Simulation summary

According to HSE06, the aluminum–gold complex (AlSi–AuSi) in diamond cubic elemental silicon (space group Fd-3m) (charge -1, spin 1/2, about Cs symmetry, nucleus: Si with 4 Si at 2.32 to 2.36 Å, 4.7 Å from the atom with the most spin, mean of 2 alike) (remark: the isotropic part lacks core polarization) has a ²⁹Si isotropic hyperfine coupling constant of -12.4 MHz and a silicon-29 dipolar hyperfine coupling constant (A∥ − A$_{iso}$)/2 of -2.57 MHz.